compound, space group, case, functional, remark, result
a 4-layer stack of MoS2 in AbA BcB CaC AbA stacking, -, "sites lettered from the bottom, anions in capitals, doped by two symmetric gates, carriers at 300 K, atoms held fixed, steps are vacuum above minus below, each extrapolated to the plane midway between the outermost atoms", rev-vdW-DF2 with spin-orbit coupling, the same calculation in r2SCAN+rVV10 missed its lab check, Δφ (3×10¹³ electrons/cm²) -33.3 mV
tetragonal AlTi, "P4/mmm, no. 123", "one N atom captured by the Al monovacancy, N with 1 Al and 4 Ti neighbors", DFT (r2SCAN), "run without spin, though r2SCAN would give the crystal moments", "N LVM energy (lowest of 3 modes, fixed host) 56 meV; N vibrational energy ħω (middle of three modes, frozen host lattice) 72 meV; highest vibrational mode energy ħω of N (host atoms fixed) 72 meV"